Simulation summary

Ag1 Bi2 La1 Li2 [P-3m1] / PET-OMAD-S (machine-learned potential) / lowest optical phonon at the zone centre (negative if imaginary) 32.99 cm⁻¹
Mn1 O8 Rh2 Te1 [P2/m] / MACE-MPA-0 (machine-learned potential) (remark: doubtful) / bulk modulus 147 GPa